{"compound": "cubic Mn4ZrSc", "space_group": "F-43m", "method": "SevenNet-l3i5 (machine-learned potential)", "volume per atom [Å3/atom]": 14.3}